Computed values

Zr2Co2Si in C2/c, #15 by r²SCAN => Co–Si nearest-neighbor distance 2.31 Å, Zr–Co nearest-neighbor distance 2.68 Å
Sc2TiInN in P4/mmm, #123 by r²SCAN => Ti–N nearest-neighbor distance 2.09 Å, Sc–N nearest-neighbor distance 2.24 Å, Sc–In nearest-neighbor distance 3.06 Å
Ba8Sr3 in C2/m, #12 by r²SCAN => closest Sr–Sr contact distance 4.26 Å, closest Ba–Ba contact distance 4.27 Å, Ba–Sr nearest-neighbor distance 4.31 Å
Ba2IrBiN in P4/mmm, #123 by r2SCAN+rVV10 => Ir–N nearest-neighbor distance 1.86 Å, Ba–N nearest-neighbor distance 3.06 Å, Ba–Bi nearest-neighbor distance 3.58 Å
Cs2SiO2(OH)2 in P-1 by r²SCAN => H–O nearest-neighbor distance 0.99 Å, Si–O nearest-neighbor distance 1.59 Å, Cs–O nearest-neighbor distance 2.96 Å
Sr2YAg5S6 in C2/m, #12 by r²SCAN => Ag–S nearest-neighbor distance 2.38 Å, Y–S nearest-neighbor distance 2.77 Å, Sr–S nearest-neighbor distance 3.01 Å
CaSnCl4 in C2/m, #12 by r2SCAN+rVV10 => Ca–Cl nearest-neighbor distance 2.73 Å, Sn–Cl nearest-neighbor distance 2.84 Å
CaAsO2Br in P21/m by r²SCAN => As–O nearest-neighbor distance 1.77 Å, Ca–O nearest-neighbor distance 2.34 Å, Ca–Br nearest-neighbor distance 2.94 Å
CuInPuS3 in Cmcm, #63 by r²SCAN => Cu–S nearest-neighbor distance 2.29 Å, Pu–S nearest-neighbor distance 2.70 Å, In–S nearest-neighbor distance 3.21 Å
Y3InTe2 in Immm by r2SCAN+rVV10 => Y–In nearest-neighbor distance 3.04 Å, Y–Te nearest-neighbor distance 3.09 Å
Sr2Zn3Ga in Cm by r²SCAN => Zn–Ga nearest-neighbor distance 2.66 Å, closest Zn–Zn contact distance 2.68 Å, Sr–Zn nearest-neighbor distance 3.17 Å
SrAg2ZnIn in Imm2, #44 by r²SCAN => Ag–Zn nearest-neighbor distance 2.57 Å, Zn–In nearest-neighbor distance 2.73 Å, Sr–Ag nearest-neighbor distance 3.42 Å
ordered Ba0.8Ca0.2ZrO3 in P4/m, #83 by r²SCAN => Zr–O nearest-neighbor distance 2.07 Å, Ca–O nearest-neighbor distance 2.87 Å, Ba–O nearest-neighbor distance 2.94 Å
K3Au5Tl in Imma, #74 by r²SCAN => Au–Tl nearest-neighbor distance 2.75 Å, closest Au–Au contact distance 2.79 Å, K–Au nearest-neighbor distance 3.33 Å
RbInSiTe4 in P21/m, #11 by r2SCAN+rVV10 => Si–Te nearest-neighbor distance 2.52 Å, In–Te nearest-neighbor distance 2.78 Å, Rb–Te nearest-neighbor distance 3.73 Å
Cu2PdSe4 in Imma by r²SCAN => Cu–Se nearest-neighbor distance 2.37 Å, Pd–Se nearest-neighbor distance 2.52 Å
Ba2Mn2NpN6 in R-3m, #166 by r²SCAN => Mn–N nearest-neighbor distance 1.71 Å, Np–N nearest-neighbor distance 2.18 Å, Ba–N nearest-neighbor distance 3.02 Å
LaPdAlGe2 in I-4m2 by r²SCAN => closest Ge–Ge contact distance 2.56 Å, Al–Ge nearest-neighbor distance 2.57 Å, Pd–Ge nearest-neighbor distance 2.57 Å, La–Ge nearest-neighbor distance 3.24 Å
KNdSiSe4 in P21, #4 by r2SCAN+rVV10 => Si–Se nearest-neighbor distance 2.24 Å, Nd–Se nearest-neighbor distance 2.98 Å, K–Se nearest-neighbor distance 3.32 Å
Y2WMoSi2C in Cm, #8 by r²SCAN => W–C nearest-neighbor distance 1.99 Å, Mo–C nearest-neighbor distance 2.01 Å, closest Si–Si contact distance 2.47 Å, Y–C nearest-neighbor distance 2.60 Å
NbMoRh6 in P4/mmm, #123 by r²SCAN => closest Rh–Rh contact distance 2.68 Å, Mo–Rh nearest-neighbor distance 2.70 Å, Nb–Rh nearest-neighbor distance 2.72 Å
La2Ni4RhSi3 in P-4m2, #115 by r²SCAN => Ni–Si nearest-neighbor distance 2.33 Å, Ni–Rh nearest-neighbor distance 2.46 Å, La–Ni nearest-neighbor distance 3.05 Å
BaMgAu in P4/nmm, #129 by r²SCAN => Mg–Au nearest-neighbor distance 2.81 Å, Ba–Au nearest-neighbor distance 3.44 Å
LiBrF4 in I-4, #82 by r²SCAN => Li–F nearest-neighbor distance 1.87 Å, Br–F nearest-neighbor distance 1.91 Å